Computed values

CaC2-II (C2/c)
functional: r2SCAN+rVV10
calculated max. energy gap near E_F: 2.284 eV
calculated energy gap between occupied and unoccupied states: 2.284 eV

NaTaO3 (sodium metatantalate) (R3c), (11-20) surface, film thickness 5.5 Å
functional: PBE0@PBE
electron affinity: 0.97 eV